First-principles data

## Sr2MgCrN4 (Pmmn)
DFT (r2SCAN) results
magnitude of the Mg quadrupole coupling constant: 5.66 MHz
frequency of the uppermost Mg NQR line: 1.69 MHz
V$_{zz}$ at the Cr nucleus: -3.74 ×10²¹ V/m²
η of the EFG at Cr: 0.03
magnitude of the Cr quadrupole coupling constant: 13.6 MHz
frequency of the uppermost Cr NQR line: 6.78 MHz

## Ca2Mg3Pd (R-3m)
DFT (r2SCAN) results
unscreened plasma frequency: 5.07 eV
v$_{F}$,rms: 6.50 ×10⁵ m/s
ρλ: 13.9 ×10⁻¹⁶ Ω m²
lowest Drude plasma frequency: 4.99 eV
highest plasma frequency ω$_{p}$ in any direction: 5.12 eV
electrical resistivity times electron mean free path (ρ·λ) for transport along the best axis: 13.5 ×10⁻¹⁶ Ω m²

## InLiRb$_{2}$As$_{2}$ (#72)
hybrid DFT (HSE06) results
calculated minimum direct band gap: 1.53 eV
calculated band gap with SOC: 1.41 eV

## HfTiGe (I4/mmm)
DFT (r2SCAN) results
average Bader charge of Hf: 1.28 e
average Bader charge of Ti: 0.77 e
average Bader charge of Ge: -2.05 e

## Rh$_{6}$MgSiP$_{3}$ (#187)
DFT (r2SCAN) results
reflection dip wavelength λ$_{dip}$: 460 nm
reflectivity at the dip: 45 %

## Zr2Co3Si (P63/mmc)
DFT (r2SCAN) results
average Bader volume of Zr: 13.2 Å³
average Bader volume of Co: 13.7 Å³
average Bader volume of Si: 14.2 Å³

## AgCNH2S2 (I-42d)
hybrid DFT (HSE06) results
calculated band gap: 2.96 eV

## UIn$_{3}$Sc$_{3}$Te$_{8}$ (#166)
r2SCAN+rVV10 results
U spin moment magnitude (with SOC): 2.18 μB
net μ$_{spin}$ (SOC): 2.24 μB per formula unit

## Mg$_{2}$Sr$_{5}$Sb$_{5}$F (#63)
r2SCAN+rVV10 results
stiffness coefficient c$_{11}$: 84.8 GPa
stiffness coefficient c$_{12}$: 23.4 GPa
stiffness coefficient c$_{13}$: 27.9 GPa
stiffness coefficient c$_{22}$: 62.2 GPa
stiffness coefficient c$_{23}$: 25.6 GPa
stiffness coefficient c$_{33}$: 69.7 GPa

## C28H28Br2N4O10Zn (P-1)
r2SCAN with spin–orbit coupling results
energy separation of the spin-split valence bands: 0.00 meV
spin-splitting parameter α of the valence band: 0.00 eV Å
SOC-induced conduction-band spin splitting: 0.00 meV
conduction-band spin-splitting coefficient α: 0.00 eV Å

## ZnCu$_{2}$Sc$_{3}$ (#164)
DFT (r2SCAN) results
V$_{zz}$ at the Zn nucleus: -0.31 ×10²¹ V/m²
η of the EFG at Zn: 0.00
magnitude of the Zn quadrupole coupling constant: 0.916 MHz
frequency of the uppermost Zn NQR line: 0.275 MHz

## SnLa$_{6}$S$_{4}$ (#63)
r2SCAN+rVV10 results
density of states at the Fermi level with spin-orbit coupling: 0.63 per eV per atom

## InAuBa (#189)
DFT (r2SCAN) results
mean atomic volume: 29.4 Å³/atom

## AlPt$_{8}$La$_{3}$ (#160)
DFT (r2SCAN) results
reflection dip wavelength λ$_{dip}$: 630 nm
reflectivity at the dip: 51 %

## ReNa$_{2}$Cl$_{6}$ (#148)
r2SCAN+rVV10 shifted to the HSE06 gap results
direct absorption edge (α = 1 μm⁻¹): 3.18 eV
calculated blueshift of the absorption onset from the bandgap: 0.17 eV
direct absorption edge (α = 10 μm⁻¹): 3.34 eV
α at 589 nm (direct transitions only): 0.00 per μm
ideal PCE at 0.5 μm absorber thickness (direct transitions only): 2.1 %

## PtRh$_{3}$Sr$_{2}$Ge$_{4}$ (#115)
DFT (r2SCAN) results
density of states at the Fermi level with spin-orbit coupling: 0.67 per eV per atom

## URbBr$_{5}$ (#15)
r2SCAN+U results
maximum spin moment within an atomic sphere: 1.96 μB
average spin splitting in the highest 1 eV of occupied states: 0.013 eV
average spin splitting within 1 eV above the conduction band minimum: 0.011 eV
energy difference E$_{non}$-AM − E$_{AM}$ between the most stable non-altermagnetic and altermagnetic orders: 0.0 meV per magnetic atom

## Y$_{6}$C$_{3}$Te (#11)
DFT (r2SCAN) results
occupied Te 5p band centre relative to E$_{F}$: -4.08 eV

## HfAgF$_{5}$ (#71)
DFT (r2SCAN) results
mean atomic volume: 17.7 Å³/atom

## Sb$_{2}$XeF$_{14}$ (#2)
r2SCAN+rVV10 results
mean atomic volume: 14.4 Å³/atom

## C12H10Br2CdN4S4 (P21212)
r2SCAN+rVV10 results
V$_{zz}$ at the Cd nucleus: -3.89 ×10²¹ V/m²
η of the EFG at Cd: 0.86
V$_{zz}$ at the Br nucleus: 21.3 ×10²¹ V/m²
η of the EFG at Br: 0.14
magnitude of the Br quadrupole coupling constant: 159 MHz
frequency of the uppermost Br NQR line: 79.9 MHz

## Mg4RhPt (C2/m)
DFT (r2SCAN) results
colour parameter L*: 78
CIELAB a*: 4
CIE 1976 b* coordinate: 3
chroma C*: 5

## Zn$_{2}$K$_{3}$RbH$_{8}$ (#164)
DFT (r2SCAN) results
d$_{NN}$(Zn–H): 1.62 Å
d$_{NN}$(K–H): 2.50 Å
d$_{NN}$(Rb–H): 2.76 Å

## Ga$_{2}$In$_{8}$Mg (#65)
DFT (r2SCAN) results
per-atom electron population of the occupied Ga(4p) states: 2.0
occupied Ga 4p band centre relative to E$_{F}$: -3.75 eV